Computed values

Q: What does DFT (PBEsol) give for V4W4Sn [Imm2] (at 8 GPa)?
A: The density of electronic states g(E) within roughly 0.2 eV on either side of the Fermi level is 0.925 states/eV per atom.

Q: What does OFR2 give for FePd6Mn [P4/mmm]?
A: The density of electronic states g(E) within roughly 0.2 eV on either side of the Fermi level is 0.724 states/eV per atom, the spin polarization near EF is -15.30 % and the largest on-site spin moment is 3.936 μB.

Q: What does DFT (r2SCAN) give for AlYZn [Imm2, #44]?
A: The density of electronic states g(E) within roughly 0.2 eV on either side of the Fermi level is 0.591 states/eV per atom.

Q: What does revTPSS give for Li₂MgSn [F-43m, #216]?
A: The density of electronic states g(E) within roughly 0.2 eV on either side of the Fermi level is 0.089 states/eV per atom.